According to r²SCAN, N on O's site near the interface of amorphous SiO2 on amorphous InGaZnO4 (1.3 Å into the amorphous InGaZnO4 from interface 1) (remark: one site in one model; the glass itself may hold the carrier; includes a wider rearrangement of the stack; a lower state of another sort isn't counted; an unsure charge correction; its depth differs with its charge; the same calculation in HSE06 missed its lab check) has a transition level above valence band of amorphous InGaZnO4 (+5/+3) of 0.91 eV.